First-principles data

When SrZrO₃ perovskite, 2 K_Sr + 1 V_O per 8 f.u. (cell relaxed to zero stress, most favorable configuration found, in space group Pm, pseudocubic coordinate system with a ≤ b ≤ c) is calculated with DFT (LDA) (remark: not checked against measurements; includes local shifts around the defects), the mean polar displacement of Zr along a is 0.017 Å, the mean polar displacement of Zr along b is 0.000 Å and the mean polar displacement of Zr along c is 0.009 Å.